| Compound | System | Functional | Remark | Result |
|---|---|---|---|---|
| gaseous MoCl4(NMe2)⁺ | singlet, cation of: tetrachloro(dimethylamido)molybdenum | B2GP-PLYP-D3(BJ)//ωB97X-D3(BJ) | - | electronic energy of the triplet relative to the singlet 0.81 eV |
| gaseous PdCp(NH2) | name: amido(cyclopentadienyl)palladium | B2GP-PLYP-D3(BJ)//ωB97X-D3(BJ) | - | electronic energy of the triplet relative to the singlet 0.30 eV |
| gaseous Ru(CO)2(PF3) | name: dicarbonyl(trifluorophosphine)ruthenium | ωB97M-V//ωB97X-D3(BJ) | - | electronic energy of the triplet relative to the singlet 0.29 eV |
| gaseous RhMe2⁻ | singlet, anion of: dimethylrhodium | ωB97M-V//ωB97X-D3(BJ) | - | electronic energy of the triplet relative to the singlet 0.24 eV |
| gaseous Cu(vtms)⁻ | singlet, in loosely held pieces, anion of: (vinyltrimethylsilane)copper | B2GP-PLYP-D3(BJ)//ωB97X-D3(BJ) | - | electronic energy of the triplet relative to the singlet 0.47 eV |
| gaseous FeCp(CO)2⁻ | singlet, anion of: dicarbonyl(cyclopentadienyl)iron | r²SCAN-D4//ωB97X-D3(BJ) | the triplet is spin-contaminated, so the true gap may differ much | electronic energy of the triplet relative to the singlet 0.90 eV |
| gaseous Hf(NCO)2 | name: bis(isocyanato)hafnium | ωB97M-V//ωB97X-D3(BJ) | - | electronic energy of the triplet relative to the singlet 0.66 eV |
| gaseous WF4 | name: tungsten tetrafluoride | B2GP-PLYP-D3(BJ)//ωB97X-D3(BJ) | - | electronic energy of the triplet relative to the singlet 0.58 eV |
| gaseous Ni(acac)2 | name: bis(acetylacetonato)nickel | ωB97M-V//ωB97X-D3(BJ) | a ground state's spin is unsure; spin-contaminated | electronic energy of the triplet relative to the singlet 0.03 eV |
| gaseous TaCl2(NMe2) | name: dichloro(dimethylamido)tantalum | r²SCAN-D4//ωB97X-D3(BJ) | a ground state's spin is unsure | electronic energy of the triplet relative to the singlet 0.05 eV |
| gaseous RuO2 | name: ruthenium dioxide | PBE0-D3(BJ)//ωB97X-D3(BJ) | - | electronic energy of the triplet relative to the singlet 0.39 eV |
| gaseous IrCl(OH)⁺ | singlet, cation of: chloro(hydroxo)iridium | B2GP-PLYP-D3(BJ)//ωB97X-D3(BJ) | a ground state's spin is unsure | electronic energy of the triplet relative to the singlet 0.04 eV; electronic energy of the quintet relative to the singlet 0.05 eV |
| gaseous Y(iPr-fmd)2⁻ | singlet, anion of: bis(N,N'-diisopropylformamidinato)yttrium | PBE0-D3(BJ)//ωB97X-D3(BJ) | a ground state's spin is unsure; more diffuse functions might bind the anion more; the ion is at best metastable | electronic energy of the triplet relative to the singlet 0.01 eV |
| gaseous RuO2Cl2 | name: dichlorodioxoruthenium | B2GP-PLYP-D3(BJ)//ωB97X-D3(BJ) | - | electronic energy of the triplet relative to the singlet 0.80 eV |
| gaseous HfHCl2⁻ | singlet, anion of: dichlorohydridohafnium | B2GP-PLYP-D3(BJ)//ωB97X-D3(BJ) | - | electronic energy of the triplet relative to the singlet 0.31 eV |
| gaseous Ir(CO)(PH3)⁺ | singlet, cation of: carbonyl(phosphine)iridium | PBE0-D3(BJ)//ωB97X-D3(BJ) | - | electronic energy of the triplet relative to the singlet 0.41 eV |
| gaseous Nb(OH)4⁻ | singlet, anion of: tetrahydroxoniobium | r²SCAN-D4//ωB97X-D3(BJ) | - | electronic energy of the triplet relative to the singlet 0.13 eV |
| gaseous MoO2(OEt)⁻ | singlet, anion of: ethoxodioxomolybdenum | PBE0-D3(BJ)//ωB97X-D3(BJ) | - | electronic energy of the triplet relative to the singlet 0.12 eV |
| gaseous TaCl2(NH2) | name: amidodichlorotantalum | B2GP-PLYP-D3(BJ)//ωB97X-D3(BJ) | a ground state's spin is unsure | electronic energy of the triplet relative to the singlet 0.01 eV |
| gaseous Ir(OAc)2⁻ | singlet, anion of: bis(acetato)iridium | B2GP-PLYP-D3(BJ)//ωB97X-D3(BJ) | - | electronic energy of the triplet relative to the singlet 0.24 eV |
| gaseous RhCl3 | name: rhodium trichloride | B2GP-PLYP-D3(BJ)//ωB97X-D3(BJ) | a ground state's spin is unsure | electronic energy of the triplet relative to the singlet 0.16 eV; electronic energy of the quintet relative to the singlet 0.40 eV |
| gaseous IrOBr | name: bromooxoiridium | B2GP-PLYP-D3(BJ)//ωB97X-D3(BJ) | - | electronic energy of the triplet relative to the singlet 0.46 eV |
| gaseous Sc(NH2) | name: amidoscandium | B2GP-PLYP-D3(BJ)//ωB97X-D3(BJ) | spin-contaminated | electronic energy of the triplet relative to the singlet 0.36 eV |
| gaseous ZrCl(NMe2)2⁻ | singlet, anion of: chlorobis(dimethylamido)zirconium | r²SCAN-D4//ωB97X-D3(BJ) | - | electronic energy of the triplet relative to the singlet 0.13 eV |
| gaseous NbO(OH)2⁻ | singlet, anion of: dihydroxooxoniobium | B2GP-PLYP-D3(BJ)//ωB97X-D3(BJ) | - | electronic energy of the triplet relative to the singlet 0.49 eV |
| gaseous PtBr(CO)⁺ | singlet, cation of: bromo(carbonyl)platinum | PBE0-D3(BJ)//ωB97X-D3(BJ) | - | electronic energy of the triplet relative to the singlet 0.38 eV |
| gaseous IrF2Cl2⁺ | singlet, cation of: dichlorodifluoroiridium | r²SCAN-D4//ωB97X-D3(BJ) | a ground state's spin is unsure | electronic energy of the triplet relative to the singlet -0.06 eV; electronic energy of the quintet relative to the singlet 0.03 eV |
| gaseous ZrOCl⁻ | singlet, anion of: chlorooxozirconium | B2GP-PLYP-D3(BJ)//ωB97X-D3(BJ) | - | electronic energy of the triplet relative to the singlet 0.24 eV |
| gaseous NbF4⁻ | singlet, anion of: niobium tetrafluoride | ωB97M-V//ωB97X-D3(BJ) | - | electronic energy of the triplet relative to the singlet 0.41 eV |
| gaseous VCl3(NMe2)⁺ | singlet, cation of: trichloro(dimethylamido)vanadium | B2GP-PLYP-D3(BJ)//ωB97X-D3(BJ) | - | electronic energy of the triplet relative to the singlet 1.53 eV |
| gaseous Zr(OtBu)2 | name: bis(tert-butoxo)zirconium | r²SCAN-D4//ωB97X-D3(BJ) | - | electronic energy of the triplet relative to the singlet -0.01 eV |
| gaseous PdF3⁻ | singlet, anion of: palladium trifluoride | r²SCAN-D4//ωB97X-D3(BJ) | - | electronic energy of the triplet relative to the singlet 0.19 eV |